triclinic Nb5Ta2HfN8 (P1), neutral N vacancy defect (site 1 of 8), 32-atom cell, from the pure elements by HSE (remark: doubtful: it includes the strain energy of another functional's geometry) => defect formation enthalpy ΔHf 2.84 eV
tetragonal In3ZnBa (I4mm), neutral interstitial B atom, 25-atom cell, from the pure elements by PET-MAD-S 1.6 (machine-learned potential) => defect formation enthalpy ΔHf 2.76 eV
B2 VRu (Pm-3m), Hf substituting for Ru, 25% Hf by GGA-PBEsol => density of states within about 0.4 eV of the Fermi energy 0.813 states/eV per atom
tetragonal Ni4Rh5(101) surface (I4/mmm), 13.2 Å film by GGA-PBEsol => E_vac − EF 5.01 eV
HfAu5 (C2/m), (100) surface, 17.6 Å film by HSE (remark: doubtful: it includes the strain energy of another functional's geometry) => surface energy per unit area 1.11 J/m2
tetragonal Al2ScSi (P4/mmm), Ni on the Al site, 1 in 16 by DFT-LDA (remark: doubtful: the result may owe much to the strain of another method's geometry) => density of states within about 0.4 eV of the Fermi energy 0.434 states/eV per atom
rhombohedral ZrHf3Se8 (R-3m) by r²SCAN+D3(BJ) => formation enthalpy -1.56 eV per atom
hexagonal VZr2C(11-20) surface (P6_3/mmc), 4.8 Å film by r²SCAN+D3(BJ)-ATM (remark: doubtful) => density of states within about 0.2 eV of the Fermi energy 0.573 states/eV per atom, spin polarization around the Fermi energy 51.45 %, maximum atom-resolved spin moment 2.346 μB